DFT results

Sn<sub>2</sub>Hf<sub>2</sub>S<sub>3</sub>Se<sub>5</sub> [Pm], Bi<sub>Se</sub> defect (site 2 of 5), 1 in every 10 substituted | PBE+D3(BJ) (remark: doubtful) | substitutional energy: 1.07 eV
Cr<sub>2</sub>CuS<sub>4</sub> [I4<sub>1</sub>/amd], Co<sub>Cr</sub> defect, 1 in every 8 substituted | MACE-MPA-0 (machine-learned potential) | substitutional energy: 1.11 eV
BaH2 [Pnma], Ca substituting for Ba, 1 in 8 | DFT (r2SCAN) | substitutional energy: 0.27 eV
ZrHfCN [P3m1], Na<sub>Hf</sub> defect, 1 in every 9 substituted | SevenNet-0 (machine-learned potential) | substitutional energy: 3.87 eV